DFT results

- Ca2HgAsP in Cmc21, temperature: 800: PET-MAD corrected by r2SCAN+rVV10, by classical dynamics at 300 K linear thermal expansion coefficient at 300 K from molecular dynamics with a DFT-corrected potential 18.5 ppm/K